Simulation summary

Within LDA, (Sc, H)-codoped Pbcn HfO₂ with 3.12% of the cations replaced by Sc and 1.56% of the anions by H (stress-free, Hf₃₁ScO₆₃H SQS supercell, one configuration) (remark: not checked against measurements) is found to have an energy relative to the polar Pca21 phase of 130.2 meV per formula unit. Within r²SCAN+rVV10, Hf₀.₇₅Zr₀.₂₅O₂ in the antipolar Pbca structure with a cation-site Ge doping level of 3.12% (stress-free, Hf₂₃Zr₈GeO₆₄ SQS supercell, one configuration) (remark: not checked against measurements) is found to have an energy relative to the polar Pca21 phase of -6.3 meV per formula unit. P21/c monoclinic HfO₂ with 6.25% Al and 6.25% Gd cation-site substitution and 3.12% compensating O-site vacancies (stress-free, Hf₂₈Al₂Gd₂O₆₂ SQS supercell, one configuration) was studied in r2SCAN (remark: not checked against measurements; the polar phase is strongly distorted), where its energy relative to the polar Pca21 phase equals -44.4 meV per formula unit. monoclinic (P21/c) ZrO2 with Al on 6.25% of the cation sites and W on 3.12% of the cation sites (stress-free, one quasi-random Zr29Al2WO64 cell) was studied in LDA (remark: not checked against measurements), where its energy relative to the polar Pca21 phase equals -34.4 meV per formula unit.